DFT results

| formula | symmetry | system | theory | remark | result |
|---|---|---|---|---|---|
| Mn3Al5 | Cmmm | ε_biax = -0.75% in the (001) plane | PET-OMat-S (machine-learned potential) | - | energy relative to the unstrained cell 0.918 meV/atom; mean in-plane stress, positive in tension -1.443 GPa |
| RuIr8 | I4/mmm | +1.5% uniaxial strain along [100] | MACE-MPA-0 (machine-learned potential) | - | energy relative to the unstrained cell 5.799 meV/atom; uniaxial stress, positive in tension 8.411 GPa |
| Sc6Ru4FeCo | P4/mmm | +2% axial strain in the [100] direction | DFT (PBEsol) | doubtful | energy relative to the unstrained cell 3.475 meV/atom |
| ordered HgS0.6Se0.4 | Cm | +1.6% axial strain in the [010] direction | vdW-DF-C09 | - | energy relative to the unstrained cell 0.670 meV/atom; uniaxial stress, positive in tension 0.491 GPa |
| Mn4Co8SnPb3 | Pm-3m | -1.6% uniaxial strain along [001] | MACE-MPA-0 (machine-learned potential) | - | energy relative to the unstrained cell 1.207 meV/atom; uniaxial stress, positive in tension -1.735 GPa |
| Ga2Te5 | I4/m | +3% axial strain in the [100] direction | DFT (PBEsol) | - | energy relative to the unstrained cell 3.337 meV/atom; uniaxial stress, positive in tension 1.202 GPa |
| Ru2FeAl | Fm-3m | +1.6% biaxial strain in (110), no Poisson relaxation | MACE-MPA-0 (machine-learned potential) | not the ground state | energy relative to the unstrained cell 11.06 meV/atom; mean in-plane stress, positive in tension 7.875 GPa |
| ordered Ta1.5Nb0.5O5 | Cm | ε_biax = -1.6% in the (001) plane | r2SCAN meta-GGA | - | energy relative to the unstrained cell 11.21 meV/atom; mean in-plane stress, positive in tension -7.259 GPa |
| Ta3Nb4Co6 | R-3m | ε_biax = +1.5% in the (0001) plane | MACE-MPA-0 (machine-learned potential) | - | energy relative to the unstrained cell 7.626 meV/atom; mean in-plane stress, positive in tension 5.565 GPa |
| Si2CO6 | C2 | ε_biax = +1.5% in the (001) plane | DFT (PBEsol) | - | energy relative to the unstrained cell 1.834 meV/atom; mean in-plane stress, positive in tension 2.283 GPa |
| HfTi2Cu4Si4 | Imm2 | +1% biaxial strain in the (010) plane, other dimensions held | CHGNet 0.3.0 (machine-learned potential) | - | energy relative to the unstrained cell 2.916 meV/atom; mean in-plane stress, positive in tension 3.203 GPa |
| ordered In0.5Ga0.5As | P3m1 | +2.4% biaxial strain in (10-10), no Poisson relaxation | r2SCAN meta-GGA | - | energy relative to the unstrained cell 12.56 meV/atom; mean in-plane stress, positive in tension 3.197 GPa |
| Sr2LuBiO6 | C2/m | -0.8% biaxial strain in the (010) plane | DFT (PBEsol) | - | energy relative to the unstrained cell 1.776 meV/atom; mean in-plane stress, positive in tension -2.246 GPa |
| Hf2ZrTiSi4 | Pm | -1.5% uniaxial strain along [100] | SevenNet-0 (machine-learned potential) | - | energy relative to the unstrained cell 2.448 meV/atom; uniaxial stress, positive in tension -3.112 GPa |
| Sc5RhPd4 | P4/mmm | ε_biax = -2% in the (100) plane | DFT (PBEsol) | doubtful | energy relative to the unstrained cell 7.733 meV/atom |
| MgCd2Hg2Te5 | Imm2 | +4.5% biaxial strain in the (001) plane, other dimensions held | r2SCAN meta-GGA | - | energy relative to the unstrained cell 33.28 meV/atom; mean in-plane stress, positive in tension 3.133 GPa |
| Cs2RuCl5Br | I4mm | -1.5% axial strain in the [100] direction | PET-OMat-S (machine-learned potential) | - | energy relative to the unstrained cell 0.364 meV/atom; uniaxial stress, positive in tension -0.253 GPa |
| Bi2SbTe3 | P-3m1 | -4.5% axial strain in the [0001] direction | rev-vdW-DF2 | doubtful | energy relative to the unstrained cell 7.561 meV/atom |
| ordered Hf0.5Zr0.5S1.75Se0.25 | P3m1 | +1% axial strain in the [0001] direction | MACE-MPA-0+D3(BJ) (machine-learned potential) | - | energy relative to the unstrained cell 0.296 meV/atom; uniaxial stress, positive in tension 0.406 GPa |
| Mn2AlB2 MAB phase | - | ε_biax = -1.2% in the (100) plane | SevenNet-0 (machine-learned potential) | - | energy relative to the unstrained cell 1.662 meV/atom; mean in-plane stress, positive in tension -2.489 GPa |
| Co4Pd3Ni3 | P3m1 | -1% axial strain in the [11-20] direction | EAM (force field) | - | energy relative to the unstrained cell 0.642 meV/atom; uniaxial stress, positive in tension -1.701 GPa |
| MgZrCo2 | Fm-3m | ε_biax = +4.5% in the (110) plane | EAM (force field) | - | energy relative to the unstrained cell 36.63 meV/atom; mean in-plane stress, positive in tension 7.227 GPa |
| Al4CO4 | Cmc2_1 | +2% biaxial strain in (001), no Poisson relaxation | DFT (PBEsol) | doubtful: two programs disagree under PBEsol | energy relative to the unstrained cell 9.187 meV/atom |
| Nb12O29 | C2/m | +0.8% biaxial strain in the (100) plane | SevenNet-l3i5 (machine-learned potential) | - | energy relative to the unstrained cell 1.341 meV/atom; mean in-plane stress, positive in tension 1.826 GPa |
| BaMn2Ge2 | I4/mmm | ε_biax = -1% in the (001) plane | SevenNet-l3i5 (machine-learned potential) | - | energy relative to the unstrained cell 1.186 meV/atom; mean in-plane stress, positive in tension -0.927 GPa |
| Fe2P2O7 | C2/m | +1% uniaxial strain along [010], other dimensions held | MACE-MPA-0 (machine-learned potential) | doubtful: it relaxed to a cell whose proportions differ from the given one's by over 8% | energy relative to the unstrained cell 0.637 meV/atom; uniaxial stress, positive in tension 1.767 GPa |
| SnGeS3 | - | nanosheet, biaxial strain ε_∥ = +2% | PET-OMat-S (machine-learned potential) | - | energy relative to the unstrained cell 2.670 meV/atom; mean in-plane stress, positive in tension 0.555 N/m |
| SbGa3Se4Te2 | Cm | -0.8% uniaxial strain along [100] | r2SCAN meta-GGA | - | energy relative to the unstrained cell 0.302 meV/atom; uniaxial stress, positive in tension -0.359 GPa |
| TaV5Rh2 | P-4m2 | ε_biax = +1% in the (001) plane | r2SCAN meta-GGA | - | energy relative to the unstrained cell 4.032 meV/atom; mean in-plane stress, positive in tension 4.753 GPa |
| Sn4Pb2STe5 | P3m1 | -1.5% uniaxial strain along [11-20] | MACE-MPA-0 (machine-learned potential) | - | energy relative to the unstrained cell 0.710 meV/atom; uniaxial stress, positive in tension -0.558 GPa |
| CrRu2MgZn | Pmmn | +1.5% biaxial strain in the (100) plane | SevenNet-0 (machine-learned potential) | - | energy relative to the unstrained cell 4.139 meV/atom; mean in-plane stress, positive in tension 2.831 GPa |
| Ta2Co | I4/mcm | +3% uniaxial strain along [110] | DFT (PBEsol) | - | energy relative to the unstrained cell 8.085 meV/atom; uniaxial stress, positive in tension 5.620 GPa |